Simulation summary

amorphous 2:1:1 indium-gallium-zinc oxide, In atom (bonded to 5 O; to 6 O without the defect; 2.20 Å from the defect) at an O vacancy (charge 0; the missing O was bonded to 2 In, 1 Ga and 1 Zn; nearest metals Ga at 1.7 Å, In at 2.0 Å, In at 2.2 Å, Zn at 2.2 Å and Zn at 3.1 Å) by LAK on r²SCAN geometries (remark: such values missed their lab check, which had only other elements; a learned potential made the glass; it may ionize in a larger cell) -> ¹¹⁵In NQCC (C_Q) -136 MHz
interstitial O at the 180° domain wall on (010) in polar orthorhombic (Pca21) Hf0.5Zr0.5O2, with the tetragonal pattern kept and the polar layers in register, cations ordered in planes that alternate along c, charge -2, defect at (0, 0, 0.5) of the non-polar parent's cell, one defect per 53 Å² of wall, wall moving with oxygen staying in its cation tetrahedron by r²SCAN on r²SCAN+rVV10 geometries (remark: not checked against measurements; the defect partly reverses its neighbours; the defect changes its form as the wall passes; a layer can be half reversed, so the wall's places are only nominal; the extra O can hold its layer partly reversed; the wall slides freely from some places; uncorrected for its images' field, which can attract the wall) -> overall activation energy for the domain wall to cross the defect, easier direction 0.486 eV, overall activation energy for the domain wall to cross the defect, harder direction 0.542 eV
aqueous-phase Ge–H bond breaking by F⁻ attack on a GeH(GeH3)(OH)–H cluster representing germanium, 3 further explicit waters, etchant at 1 mol/L, an alternative to the lowest path found, associative path by r²SCAN-D4/SMD//B3LYP-D4 (remark: this method missed its lab check; ωB97M-V's barriers for Ge and SiGe are far above those from measured etch rates) -> ΔG‡ at 25 °C (maximum rise in G from the reactants or any prior minimum) 129.7 kJ mol⁻¹
gas-phase dissociative ionization e⁻ + AuMe2(PMe3) → AuMe2⁺ + PMe3 + 2 e⁻ by r²SCAN-D4//ωB97X-D3(BJ) (remark: not checked against measurements) -> thermodynamic threshold energy at 0 K 8.62 eV